First-principles data

[r²SCAN] tetragonal Th₂Ni₄ZnSi₃ [P4̄m2, tetragonal]: field gradient Vzz (Th) = 11.5 ×10²¹ V/m², field gradient's asymmetry (Th) = 1, quadrupole coupling size (Th) = 868 MHz, highest NQR line (Th) = 230 MHz, field gradient Vzz (Zn) = 1.82 ×10²¹ V/m², field gradient's asymmetry (Zn) = 0.00
[r²SCAN] Am [P63/mmc]: sizes of spin moments (with spin-orbit coupling, Am) = 6.75 μB
[r²SCAN+rVV10 shifted to the HSE06 gap] triclinic C₁₂H₁₃N₃O [P1̄, triclinic]: refractive index at long wavelengths = 1.76, electronic permittivity = 3.08, refractive index at 589 nm = 1.80, birefringence at long wavelengths = 0.402, birefringence at 589 nm = 0.464, Abbe number = 21
[r²SCAN+rVV10] rhombohedral LiGdPo₂ [R3̄m, rhombohedral]: sizes of spin moments (with spin-orbit coupling, Gd) = 7.01 μB